Computed values

- O interstitial defect near the Al2SiO5–GaN(0001) interface, 5.4 Å into the GaN from interface 2, the N face, (000-1), of GaN against Al2SiO5, bonded to 4 Ga at charge +2, bonded to 3 Ga at charge -2: TASK (remark: one site in one model; shallow levels aren't counted; includes a wider rearrangement of the stack; the defect moves or rebonds away from this site) energetically favoured charge state with EF at the top of the GaN valence band 2 e, most stable defect charge when the Fermi energy is at the bottom of the GaN conduction band -2 e
- an O vacancy with added 2 H near the interface of Al2O3 on GaN(0001), 2.7 Å into the amorphous Al2O3 from interface 1, the Ga face, (0001), of GaN against Al2O3: HSE06 (remark: one site in one model; shallow levels aren't counted; the passivant doesn't stay bonded at the defect; includes a wider rearrangement of the stack) energetically favoured charge state with EF at the top of the GaN valence band 4 e, most stable defect charge when the Fermi energy is at the bottom of the GaN conduction band 0.00 e
- N dangling bond backed by three Ga, with the N replaced by Se, near the Si3N4/polar GaN interfaces, d = 1.1 Å into GaN, interface 2: N-polar GaN(000-1)/Si3N4: HISS (remark: one site in one model; shallow levels aren't counted; the defect moves or rebonds away from this site; its depth differs with its charge) energetically favoured charge state with EF at the top of the GaN valence band 2 e, most stable defect charge when the Fermi energy is at the bottom of the GaN conduction band 0.00 e
- three-Ga-backed N dangling-bond trap near the HfO2-on-GaN(0001) interface, d = 1.3 Å into GaN, interface 2: N-polar GaN(000-1)/HfO2: HISS (remark: one site in one model; shallow levels aren't counted) energetically favoured charge state with EF at the top of the GaN valence band 0.00 e